Simulation summary

transition-state theory on rev-vdW-DF2//r2SCAN+rVV10 run on amorphous HfO2 with 6.7 OH per nm², carrying the product of WCl5 → WCl4* + Cl*, reaction WCl4* + H2 → WHCl3* + HCl, 1.19 nm² cell, gas at 10 Pa (remark: not checked against measurements; one patch of a glass that a learned potential made) finished: Arrhenius activation energy of the reaction from the adsorbed state (250 °C) = 1.15 eV, log10 of the rate constant of the reaction from the adsorbed state in s⁻¹ (250 °C) = -0.4, log10 of the reverse rate constant in s⁻¹ (250 °C) = 10.0, Arrhenius activation energy of desorption of the gaseous product (250 °C) = 0.34 eV, log10 of the rate constant of desorption of the gaseous product in s⁻¹ (250 °C) = 11.7, log10 of the reaction probability per collision (250 °C) = -14.2